With HSE06 hybrid DFT, we obtain for Co at an interstitial site in sapphire (alumina) (charge +2, spin 3/2, about Ci symmetry, nucleus: Al with 6 O at 1.83 to 2.03 Å, 3.7 Å from the atom with the most spin, mean of 2 alike) an aluminum-27 nuclear quadrupole coupling eQV_zz/h of 2.68 MHz, a quadrupole asymmetry parameter of 0.85, a ∫(ρ↑ − ρ↓) dV over the atom's Voronoi cell of 0.002 electrons and an integrated p spin density inside the atomic PAW sphere of 0.001 electrons.
Calculations on Zr on Al's site in wurtzite AlN (P63mc) (charge -1, spin 1, about C3v symmetry, nucleus: Al with 4 N at 1.86 to 1.93 Å, 2.84 Å from the atom with the most spin, mean of 3 alike) with r2SCAN on HSE06 geometries yield an aluminum-27 nuclear quadrupole coupling eQV_zz/h of 1.33 MHz and a ∫(ρ↑ − ρ↓) dV over the atom's Voronoi cell of 0.072 electrons.